Simulation summary

At the HSEsol level, GaAlCdS4 [I-4] (remark: doubtful: it includes the strain energy of another functional's geometry) shows a mixing enthalpy with respect to I-4 CdGa2S4 and I-4 CdAl2S4 of 0.339 meV per atom.